Computed values

Calculations on Ag4S2F (space group Cmcm) with HSE06 yield a computed VBM–CBM gap of 0.00 eV. With r²SCAN+rVV10, we obtain for Cs3Pb2PaS6 (space group C2/m) a computed VBM–CBM gap of 1.86 eV.